Simulation summary

1. Pr (0001) [P63/mmc]/CdZnTe2 (100) [P-4m2] [zincblende (110)] interface: r2SCAN+rVV10 with HSE06 band edges (remark: this method failed a lab check: a barrier's change between two metals on one substrate; 4f levels left out) electron barrier 0.33 eV, hole barrier 1.20 eV
2. crystalline Zr3TaC4 on amorphous HfO2: DFT (r2SCAN) (remark: a learned potential made the glass; this method failed its lab check) effective work function 4.067 eV
3. La0.5Y0.5Ga0.75Lu0.25O3–CaZrxHf1−xO3 (x = 0.75) heterointerface, pseudomorphic on Sr0.5Ca0.5Hf0.5Sn0.5O3(001): a dielectric-dependent hybrid+SOC (remark: this method failed a lab check: barrier for electrons) electron barrier from the first layer into the second -0.121 eV
4. crystalline Zr3MoN4/a-HfSiO4 gate stack: DFT (r2SCAN) (remark: a learned potential made the glass) work function of the parted electrode 2.441 eV, unrelaxed work of separation 1.581 J/m²
5. K(110) on YOF(0001) (rhombohedral oxyfluoride structure): r2SCAN+rVV10 with HSE06 band edges electron barrier 1.01 eV
6. film of ZrO2 (111) [P21/c] on LaCuO2 (01-12) [R-3m]: r2SCAN+rVV10 work of separation 1.40 J/m², shortest distance across 2.08 Å, interface dipole 1.57 eV
7. IrF3 (01-12) [R-3c]/Ta2O5 (100) [C2/c]: r2SCAN+rVV10 with HSE06 band edges valence offset (film less substrate) 1.96 eV, conduction offset (film less substrate) 0.51 eV
8. P6322 BaAl2O4(0001) on Pmc21 AlGaN2(010) [wurtzite (10-10)]: r2SCAN+rVV10 with HSE06 band edges valence offset (film less substrate) -1.00 eV, conduction offset (film less substrate) 0.25 eV
9. AlxGa1−xN (x = 0.375)–AlxGa1−xN (x = 0.5) heterointerface, pseudomorphic on AlN(0001): HSE06+SOC electron barrier from the first layer into the second 0.194 eV, calculated first layer's gap 4.133 eV, calculated second layer's gap 4.367 eV
10. Ag3Mo/a-ZrO2 gate stack: r2SCAN with HSE06 band edges (remark: a learned potential made the glass; doubtful) hole barrier 3.88 eV
11. Fm-3m LiI(100) on P63/mmc InGaO3(11-20): r2SCAN+rVV10 work of separation 1.12 J/m², shortest distance across 1.90 Å, interface dipole 0.26 eV
12. film of ScAl3 (100) [Pm-3m] on SnO (001) [P4/nmm]: r2SCAN+rVV10 (remark: this method failed a lab check: work of separation) work of separation 0.89 J/m²
13. Zr/BP (001) stack: DFT (r2SCAN) interface energy -0.71 J/m²
14. W (110) [Im-3m]/La2Hf2O7 (110) [Fd-3m] interface: r2SCAN+rVV10 with HSE06 band edges (remark: this method failed a lab check: a barrier's change between two metals on one substrate) electron barrier 2.29 eV, hole barrier 3.61 eV
15. film of ZrO2 (111) [Fm-3m] (distorted by relaxation) on TaN (100) [Fm-3m]: r2SCAN+rVV10 (remark: this method missed its lab check) static permittivity of the film's bulk crystal along the normal 37.8, electronic permittivity of the film's bulk crystal along the normal 5.33
16. Ti3Mn/a-HfSiO4 gate stack: DFT (r2SCAN) (remark: a learned potential made the glass; this method failed a lab check: effective work function on HfO₂) effective work function 3.914 eV
17. Cu as an interstitial at the interface of Al0.25Ga0.75N on GaN(0001), 0.95×10¹⁴ per cm²: DFT (r2SCAN) segregation energy (from the interior of GaN) -0.06 eV, segregation energy (from the interior of Al0.25Ga0.75N) -0.02 eV
18. ScAlN2 (010) [Pmc21] [wurtzite (10-10)]/SnO2 (100) [P42/mnm]: r2SCAN+rVV10 with HSE06 band edges valence offset (film less substrate) 1.55 eV, conduction offset (film less substrate) 2.91 eV
19. substitutional In on the Si site at the WSi2(110)/Si(001) interface, 1.12×10¹⁴ atoms/cm²: DFT (r2SCAN) (remark: an idealized interface; this method failed its lab check) energy relative to the main interface site (in place of Si, in the interior of WSi2) 2.21 eV
20. SiC (110) [F-43m]/NiF2 (110) [P42/mnm]: r2SCAN+rVV10 with HSE06 band edges valence offset (film less substrate) 2.34 eV, conduction offset (film less substrate) -1.43 eV
21. BaSi/Si (100) stack, with segregated B: DFT (r2SCAN) interface energy 0.54 J/m²
22. single-layer h-BN supported on Ti (0001): r2SCAN+rVV10 unrelaxed work of separation 1.672 J/m², spacing 2.154 Å, work function of the contact 4.703 eV, change of vacuum level on adding the sheet -1.485 eV
23. MoW/a-HfO2 gate stack: DFT (r2SCAN) (remark: a learned potential made the glass; this method failed a lab check: effective work function on HfO₂) effective work function 3.895 eV
24. crystalline Mo3Cr/a-HfO2 gate stack: r2SCAN with HSE06 band edges (remark: a learned potential made the glass; doubtful) hole barrier 3.977 eV